Crystal; Symmetry; Functional; Remark; Mixing energy relative to NaBC and LiBC in the P-6m2 structure [meV/atom]
Na3LiB4C4; P-6m2; LAK; doubtful: the cell and its end members may not have kept one structure; 22.21